Calculated properties

monoclinic ordered GeS0.5Te0.5 in Pm, shear strain of +4.5% between the [001] and [010] directions by GGA-PBEsol => lowest optical phonon at the zone centre (negative if imaginary) 56.09 cm⁻¹